Simulation summary

With r2SCAN+rVV10, we obtain for the band of the bend of OH bonded to Si (mixed with the Si-O stretch of OH bonded to Si; motion of the slab's own bonds; the lower in wavenumber of 2 such; 2 modes per cell) at the reacting site after the step O-H* + O-Ru(C5H5)* → (O)2Ru* + CpH (earlier: RuCp2 binds at O-H and loses Cp as CpH) on amorphous SiO2 with 4.1 OH per nm² (1.5 nm² cell) (remark: such values missed their lab check in r2SCAN+rVV10; one small patch, and a learned potential made the glass; the product may have lower forms) a harmonic wavenumber of the band's lowest mode of 860 cm-1 and a harmonic wavenumber of the band's highest mode of 870 cm-1.
With r2SCAN+rVV10, we obtain for the band of the C-N stretch of N bonded to C and Mo (mixed with the Mo-N stretch of N bonded to C and Mo; the 3rd highest in wavenumber of 3 such; 2 modes per cell) at the reacting site after the step Si-H* + Mo(NtBu)2(NMe2)2 → Si-Mo(NtBu)2(NMe2)* + HNMe2 on Si(100)-(2×1), with one H on each dimer atom (1.2 nm² cell) (remark: the product may have lower forms) a harmonic wavenumber of the band's lowest mode of 592 cm-1 and a harmonic wavenumber of the band's highest mode of 621 cm-1.